{"formula": "α-cristobalite SiO₂(101) with 4.9 single Si-OH groups per nm²", "case": "etch step (*O)SiF3 + HF(g) + NH3(g) → *OH + NH3(g) + SiF4(g) (HF breaking the last Si-O back bond, with NH3 as the proton's relay; once the site has reacted with 2 HF), surface unit cell of 1.63 nm²", "xc": "r2SCAN+rVV10", "ΔE_ZPE for the barrier measured from the adsorbed state [eV]": -0.10, "ZPVE correction to the saddle-point energy relative to isolated reactants [eV]": 0.18, "ΔE_ZPE for the reaction, from isolated reactants to isolated products [eV]": 0.08}